DFT results

sulfur (S) (I4/mmm) / HSE06+D3(BJ) / bulk elastic modulus: 26 GPa; vs lab value: S (amorphous, glassy): bulk modulus 7.9 GPa (273 K)
Cs2NpI6 (Fm-3m) / LDA+U / magnetization M: 0.37 μB per atom
CdBiAsO5 (P-1) / DFT (r2SCAN) / unit-cell edge length a: 5.491 angstrom / cell length b: 6.993 angstrom / lattice parameter c: 7.045 angstrom / mass density: 6.778 g cm⁻³ / mean nearest-neighbor separation: 1.874 angstrom / min. O–1NN distance: 1.691 angstrom
ordered In0.25Ga0.75Sb0.25As0.75 (P1) / PET-OMat-S (machine-learned potential) / elastic-constant Debye temperature TD: 268.8 K
Sr2AuAsO6 (C2/m) / DFT (r2SCAN) (remark: doubtful) / electron effective mass: 3.46 m₀
RuPt (P4/mmm) / vdW-DF-C09 / V/N: 14.2 Å³/atom
Cu2HgGeS2Se2 (Fmm2) / DFT (r2SCAN) / ΔEf: -0.34 eV atom⁻¹
Nb6C3N (R3) / DFT (PBEsol) / calculated E_gap: 0.00 eV
Sr2ZrSnO6 (P4/mmm) / G0W0+BSE / R at 589 nm: 11.05 % / refractive index n (λ = 589 nm): 1.996
Ti2FeF9 (P-3m1) / DFT (PBEsol) / V/N: 14.7 Å³/atom
Zr3Si4C7 (R3m) / hybrid DFT (HSE06) / calculated minimum direct band gap: 1.524 eV
Ir3Te4 (R-3m), -0.8% biaxial strain in the (11-20) plane / PET-OMat-S (machine-learned potential) / E_strain: 0.705 meV/atom / mean biaxial stress (tension positive): -0.655 GPa
In6GaBi (P4/mmm) / LAK / N(E) within ~0.2 eV of EF: 0.443 states/eV per atom
U2Ni3Al (P63/mmc) / DFT (r2SCAN) / N(E) within ~0.4 eV of EF: 1.141 states/eV per atom / spin polarisation in the vicinity of the Fermi level: 14.34 % / largest single-site spin moment (m_max): 1.281 μ_B
ZrSnSSe3 (Cm), +0.8% biaxial strain in the (100) plane / r2SCAN+D3(BJ) / largest Sn–ligand distance in the first coordination shell: 2.780 angstrom / perpendicular strain ε⊥ along the (100) normal: -0.728 %
Al4GaN4As (I-4m2), +3% uniaxial strain along [001] / r2SCAN+rVV10 / V/N: 12.5 Å³/atom
C2F6Te (P21/m) / GW (G0W0@HSE06) / calculated E_gap: 5.58 eV
TaNbAsBi (Cm) / PET-MAD-S 1.6 (machine-learned potential) / ΔEf: -0.16 eV atom⁻¹
YCuO3 (R-3c) / DFT (r2SCAN) / V/N: 10.6 Å³/atom
IrPtNi3Al5 (P4mm) / MACE-MPA-0 (machine-learned potential) / V/N: 12.9 Å³/atom
Sc2In (I4/mmm) / DFT (r2SCAN) / mass density: 4.848 g cm⁻³ / mean nearest-neighbor separation: 3.124 angstrom / unit-cell edge length a: 3.278 angstrom / lattice parameter c: 13.05 angstrom / ⟨dNN⟩ (In site, 8-fold coordination): 3.124 angstrom
PdAl2 (Fm-3m), -1% biaxial strain in the (110) plane / MEAM (force field) / V/N: 15.6 Å³/atom
cubic perovskite strontium ferrate(IV) (Pm-3m) / DFT (r2SCAN) / unit-cell edge length a: 3.834 angstrom / mass density: 5.641 g cm⁻³ / mean nearest-neighbor separation: 2.076 angstrom / min. Sr–1NN distance: 2.711 angstrom / largest Sr–ligand distance in the first coordination shell: 2.711 angstrom; vs lab value: a = 3.869 Å (perovskite, cubic or pseudocubic cell), density 5.488 g/cm³ (perovskite, from unit-cell volume)
ordered Zr0.5Ti0.5SiSe (P4mm) / PBEsol+DMFT / calculated E_gap: 0.00 eV